Calculated properties

At the HSE06+D3(BJ) level, C2H4N4 (P21/c, monoclinic) (under an applied pressure of 0.5 GPa) shows an effective mass of electrons of 1.01 m_e.

At the r2SCAN+D3(BJ) level, C2N2Te2 (P212121, orthorhombic) (under an applied pressure of 2 GPa) shows an effective mass of electrons of 1.44 m_e.

At the HSE level, Cu2SiSe3 (Cc, monoclinic) ((010) biaxial strain, ε = -1.6%) shows an effective mass of electrons of 0.16 m_e.

At the DFT-LDA level, NaMg3CdP3 (Pmm2, orthorhombic) shows an effective mass of electrons of 0.39 m_e.

According to r2SCAN+rVV10, ZrSnPt2Se8 (P1, triclinic) has an effective mass of electrons of 0.69 m_e.

At the r²SCAN level, Sr2ZrO2S2 (I4/mmm) shows an effective mass of electrons of 0.80 m_e.

According to GGA-PBEsol, HgGa2SSe3 (P1, triclinic) has an effective mass of electrons of 0.12 m_e.

At the SCC-DFTB+LJ (tight binding) level, C22H14N2O2S (C2/c, monoclinic) (remark: doubtful) shows an effective mass of electrons of 8.21 m_e.

According to GGA-PBEsol, 2H-ScCuO2 (-0.75% [0001] uniaxial strain) has an effective mass of electrons of 0.97 m_e.

According to r2SCAN+rVV10, LaYO2Te (I4mm, tetragonal) (-2.4% (001) biaxial strain, out-of-plane dimension fixed) has an effective mass of electrons of 5.48 m_e.

According to GGA-PBEsol, orthorhombic CsPbBr3 has an effective mass of electrons of 0.65 m_e.

At the r²SCAN level, C2H9N4Te4P (Cc) (at 2.5 GPa) shows an effective mass of electrons of 1.40 m_e.